Task: estimate the r2SCAN+rVV10 result for one Kr atom in amorphous-phase Y$_2$Si$_2$O$_7$ (at one cell's bottleneck, in a ring of 4 Y, 3 Si and 7 O atoms, centred 0.24 Å from the nearest atom of the undisturbed glass, closest contact Kr to O 2.57 Å, at the transition state) (remark: a learned potential made the glass; bonds of the glass change; a lower path may be missing).
Answer: harmonic wavenumber of the guest with the glass held still (highest mode) 210 cm-1 and harmonic wavenumber of the guest with the glass held still (2nd highest mode) 120 cm-1

Q: What does RPBE//rev-vdW-DF2 give for CH$_3$C-covered Ir(100) (lateral cell area: 1.19 nm²)?
A: The mean formation energy per adsorbate (10.1 per nm², against CH4(g) and H2(g)) is 2.20 eV.

Task: estimate the PBEsol on rescaled r2SCAN geometries result for a freestanding 2.94-nm-thick (110)-oriented thin film of molybdenum disilicide in I4/mmm, #139 (13 atomic planes, ordered array of 5.6 N adatoms per nm² on the upper surface, at 300 K, current flow in the [1$\bar{1}$0] direction) (remark: not checked against measurements).
Answer: ballistic conductance per width (Fermi level shifted by -0.2 eV) 5.86 G₀/nm, ballistic conductance per width (Fermi level shifted by -0.1 eV) 4.96 G₀/nm, ballistic conductance per width (Fermi level shifted by +0.1 eV) 8.17 G₀/nm and ballistic conductance per width (Fermi level shifted by +0.2 eV) 8.45 G₀/nm

Q: What does RPBE//rev-vdW-DF2 give for the reaction SiH3CH3* → CH3* + SiH3* on Si-terminated PtSi(011) (axes b < a < c) precovered with 4.4 PF3 per nm² (1.58 nm² cell) (remark: the layer rearranges into a lower form than its reference; counts from the reactant's rearranged layer; the search may have missed a lower arrangement of the layer; the reactant is unbound in this method, so this means little)?
A: The activation barrier from the adsorbed reactant is 1.84 eV.

Q: What does r2SCAN give for an Ti atom inserted into amorphous Si$_4$O$_5$N$_2$ (q = +1, cell-to-cell mean) (remark: a learned potential made the glass)?
A: The Bader charge of Ti (at the start of migration) is 1.90 e, the net spin moment (at the start of migration) is 1 μB, the distance from Ti to its nearest atom (at the start of migration) is 1.89 Å and the strain energy of the glass (at the start of migration) is 7.51 eV.

Q: What does r2SCAN give for a magnesium–vacancy defect pair ($\mathrm{Mg_{Hf}}$–$\mathrm{V_{O}}$) in HZO in Pc, #7 (O site, 2 Hf + 2 Zr neighbours at a mean 2.19 Å, net moment 1 μB at charge -1 and 0 μB at charge -2, metastable form at charge -1) (remark: such barriers missed their lab check, and real ones can be far lower)?
A: The classical capture barrier from the configuration-coordinate curves (electron capture at charge -1) is 0.00 eV and the Marcus capture barrier (electron capture at charge -1) is 0.00 eV.

Task: estimate the PBEsol result for magnesium-doped zinc blende BeO, 8.33 at.% on the cation sublattice (fully relaxed Be$_{44}$Mg$_4$O$_{48}$ supercell, one special quasi-random structure) (remark: not checked against measurements).
Answer: lattice constant a 3.864 Å

Task: estimate the r2SCAN+rVV10//rev-vdW-DF2 result for the reaction CH2CHCH* → CHCHCH* + H* on Ni/Si-terminated NiSi(010) (axes b < a < c) (remark: not checked against measurements).
Answer: reaction energy (each species adsorbed separately) 0.06 eV

Task: estimate the r2SCAN result for Mn substituting for In at the P core of a 30° Shockley partial in indium phosphide in F$\bar{4}$3m, #216 (Burgers vector 1/6⟨112⟩, line along ⟨110⟩, glide plane (111), core structure: glide set, with its core atoms paired along the line, one defect per 16.7 Å of line) (remark: this method missed its lab check in Si; includes the potential of a charged line, which depends on the cell).
Answer: binding energy to the dislocation (positive if they attract, Fermi level 0.49 eV above the valence band) 0.31 eV and binding energy to the dislocation (positive if they attract, Fermi level 0.99 eV above the valence band) 0.31 eV

Task: estimate the r2SCAN result for Mn dissolved interstitially in amorphous silicon nitride SiN:H with 20% H (q = +1, E$_F$ = E$_g$/2 above the VBM, average of the lowest-energy sites of all cells) (remark: not checked against measurements; the glass is a bond-switching model; charge or spin leaves the guest in some cells; the guest binds to a flaw of the glass in some cells).
Answer: solution energy (against bulk Mn) 1.34 eV and solution energy (against a free Mn atom) -1.88 eV

Q: What does r2SCAN molecular dynamics give for one impact of a neutral 25 eV Ar atom on hydroxylated ($\bar{1}$11) surface of monoclinic HfO$_2$, with 2.3 terminal and 2.3 bridging OH per nm², after 4.6 OH per nm² have been exchanged for Cl (normal incidence, impact parameters 0.71 Å to Cl (1.5 Å above the surface) and 0.86 Å to Hf (0.8 Å below), slab at 0 K, depth measured from the topmost host atom, positive inward) (remark: one trajectory, not a mean)?
A: The kinetic energy of the projectile (at 1.2 fs) is 25.01 eV, the kinetic energy of the projectile (at 7.1 fs) is 24.91 eV, the kinetic energy of the projectile (at 13 fs) is 23.93 eV, the kinetic energy of the projectile (at 19 fs) is 18.77 eV, the kinetic energy of the projectile (at 24.2 fs) is 10.71 eV and the kinetic energy of the projectile (at 27.2 fs) is 7.59 eV.

Q: What does PBEsol on HSE06 geometries give for a carbon–hafnium defect pair ($\mathrm{C_{Si}}$–$\mathrm{Hf_{Si}}$) in beta-silicon nitride (charge -3, spin 1/2, about C1 symmetry, nucleus: Si with 4 N at 1.70 to 1.74 Å, 2.6 Å from the atom with the most spin) (remark: the isotropic part lacks core polarization)?
A: The isotropic ²⁹Si hyperfine coupling a is -93.0 MHz and the axial ²⁹Si hyperfine coupling b (A∥ = a + 2b) is -3.41 MHz.

Q: What does LAK on r2SCAN geometries give for a metal with a share of the trapped electrons at an O vacancy holding one H (charge -1; with two electrons trapped on metals) in amorphous InGaZnO4 of low density (4.75 g/cm³) (remark: such values missed their lab check, which had only other elements; a learned potential made the glass; most sites may ionize in a larger cell; some sites aren't minima in HSE06; some sites include a lasting rearrangement of the glass; most sites are probably less stable than at charge +1)?
A: The size of the quadrupole coupling C_Q of ¹¹⁵In (mean over 30 sites where that is In) is 280 MHz, the size of the quadrupole coupling C_Q of ¹¹⁵In (lowest of 30 sites where that is In) is 110 MHz, the size of the quadrupole coupling C_Q of ¹¹⁵In (highest of 30 sites where that is In) is 437 MHz, the scatter (1σ) of the size of the quadrupole coupling C_Q of ¹¹⁵In (over 30 sites where that is In) is 91 MHz and the size of the quadrupole coupling C_Q of ¹¹⁵In (mean over the 10 sites where it's bonded to 3 O) is 321 MHz.

Q: What does HSE06 on r2SCAN geometries give for a Ga atom (bonded to 5 O; 3.85 Å from the defect) at an O vacancy (charge +2; the missing O was bonded to 3 Ga; nearest metals Ga at 2.4 Å, Ga at 2.5 Å, Ga at 2.7 Å, Ga at 3.1 Å and Ga at 3.7 Å) in Ga$_2$O$_3$ with an amorphous structure (remark: such values missed their lab check; a learned potential made the glass; includes a lasting rearrangement of the glass)?
A: The quadrupole coupling C_Q of ⁷¹Ga is 10.7 MHz.

Task: estimate the LAK on r2SCAN geometries result for an In atom (bonded to 6 O; 3.74 Å from the defect) at interstitial H (charge -1; as H on metal; nearest metals Ga at 1.7 Å, In at 1.9 Å, Ga at 3.0 Å, In at 3.2 Å and In at 3.4 Å) in amorphous In-Ga-O with In:Ga = 2:1 (remark: such values missed their lab check, which had only other elements; a learned potential made the glass; the structure isn't a minimum in HSE06; usually not the lowest form at this charge; the sign means little, as η is near 1).
Answer: quadrupole coupling C_Q of ¹¹⁵In -225 MHz

Task: estimate the result of a mean-field microkinetic model on RPBE//rev-vdW-DF2 (worse than guessing on published processes) for three-step thermal Ru ALD (Ru(TMM)(CO)$_3$ → O$_3$ → H$_2$) on Ru(10$\bar{1}$1) (doses: 10 Pa for 2 s then 100 Pa for 10 s then 100 Pa for 10 s, with 5 s purges, tmm: trimethylenemethane) (remark: this model missed its lab check; the model has no sink for the precursor's carbon, so any that stays limits growth; saturation is unsure, as dense layers rebuild the surface).
Answer: lowest temperature of the ALD window (scanned from 50 to 400 °C) 75 °C

Q: What does HSE06 on r2SCAN geometries give for an O atom (bonded to 2 In and 1 Zn; 2.89 Å from the defect) at an O vacancy holding one H (charge -1; as H on metal; the missing O was bonded to 3 In; nearest metals In at 1.8 Å, In at 2.1 Å, In at 2.4 Å, In at 3.4 Å and In at 3.6 Å) in amorphous In-Zn-O with In:Zn = 5:1 (remark: such values missed their lab check; a learned potential made the glass; it may ionize in a larger cell; metals trap two of the electrons, and in HSE06 such forms are almost never as stable as charge +1)?
A: The quadrupole coupling C_Q of ¹⁷O is 5.09 MHz.

Q: What does PBEsol ΔSCF on r2SCAN+rVV10 geometries give for a surface Al atom (bonded to 3 N, and to Cl of the adsorbate; 0.1 Å above the adsorbate-free surface's top heavy atom) beside reacted Cl2 (split into Cl (on Al) and Cl (on N)) on clean (10$\bar{1}$0) surface of AlN (adsorption density 1.08 nm⁻²) (remark: its lab check passed, but had no case like this; its calibration, in a metal, may not carry over; other products may be lower)?
A: The core-level Al 2p3/2 binding energy (from the vacuum level of the adsorbate-free surface, calibrated to one measured line) is 78.49 eV.

Q: What does DLPNO-CCSD(T)/CBS//B3LYP-D4 plus ωB97M-V/SMD solvation give for the splitting of the silicon model compound SiF$_3$-SiH$_2$SiH$_3$ at the Si-Si bond by HF in water (1 M etchant, 3 more waters treated explicitly, associative channel) (remark: this method missed its lab check; B3LYP-D4 and ωB97M-V disagree, so the saddle may be misplaced)?
A: The Gibbs energy barrier at 25 °C (largest rise from the reactants or any minimum reached first) is 99.1 kJ/mol and the log10 of the Eyring rate per bond in s⁻¹ (25 °C, 1 mol/L of etchant) is -4.6.

Task: estimate the ωB97M-V/SMD//B3LYP-D4 result for the aqueous cleavage of the Ge-H bond of Ge(GeH3)3-H (a cluster model of germanium) by HF2⁻ with NH4⁺ (3 further explicit waters, etchant at 1 mol/L, its parts already together, direct path with no adduct) (remark: this method missed its lab check).
Answer: Gibbs energy of the reactant complex relative to the separated reactants (25 °C) 17.8 kJ/mol, Gibbs energy of the transition state relative to the separated reactants (Ge-F forms, Ge-H breaks and H transfer, 25 °C) 132.8 kJ/mol and Gibbs energy of the product complex relative to the separated reactants (25 °C) 16.6 kJ/mol

Q: What does HISS + one-dimensional multiphonon theory with HSE06 coupling give for a ruthenium dopant on a zinc site ($\mathrm{Ru_{Zn}}$) in zincite (zinc oxide) (total spin moment of 5 μB in the +1 charge state and 4 μB in the 0 charge state) (remark: other routes probably dominate; depends on where the coupling is taken; such values missed their lab check badly, and real capture can be far faster)?
A: The direct multiphonon capture cross-section at 300 K (electron capture at charge +1) is 9.5e-16 cm².

Q: What does r2SCAN on r2SCAN+rVV10 geometries give for a C atom (in C2H5; bonded to 2 H and C, and to Ti of the surface) of the adsorbed product of the step ZnEt2 → ZnEt* + Et* on bare TiN(100) (coverage 0.86 per nm²) (remark: the product may have lower forms)?
A: The Bader charge of C (ground state) is -0.37 e, the Bader charge of C (with the core hole, counting its charge) is -1.14 e and the adsorbate's gain of Bader electrons with the core hole (which overstates the charge transfer) is 0.58.

Task: estimate the r2SCAN+rVV10//rev-vdW-DF2 result for Rh(CH$_2$CHCH$_2$)(CO)$_2$_ad on the RhAl(110) facet terminated by both Al and Rh and already bearing CH$_2$CHCH$_2$ at a surface density of 2.0 nm⁻² (lateral cell area: 1.01 nm²) (remark: the same calculation in rev-vdW-DF2 missed its lab check on clean surfaces).
Answer: adsorption energy (negative if bound) -3.23 eV and change in adsorption energy from the clean surface (positive if weaker) 0.10 eV

Task: estimate the r2SCAN+rVV10 result for a free-standing ZrO$_2$ slab (parent phase: cubic Fm-3m, orientation: (111), cation layers: 5) (2 O replaced by 2 F apiece on each surface per 45 Å² cell) (remark: not checked against measurements; the film left that phase as it relaxed, and what it became depends on the search).
Answer: effective coordination number in cation layer 1 (counted from the surface, mean of both faces) 5.5, effective coordination number in cation layer 2 (counted from the surface, mean of both faces) 6.1 and effective coordination number in cation layer 3 (counted from the surface, mean of both faces) 6.2